{"compound": "trigonal InGa₃N₃As", "space_group": "P3m1", "method": "GFN1-xTB (tight binding)", "lowest zone-centre optic mode frequency (negative when imaginary) [cm^-1]": 43.60}
{"compound": "rutile GeO₂", "space_group": "P4₂/mnm", "system": "under uniaxial strain of +0.8% in the [100] direction", "method": "SevenNet-l3i5 (machine-learned potential)", "remark": "without LO-TO splitting", "highest-frequency Γ mode without LO–TO splitting [cm^-1]": 789, "expt.": "unstrained GeO2 (rutile, P42/mnm): highest zone-centre phonon = 870 cm⁻¹ (single crystal, B2g, Raman)"}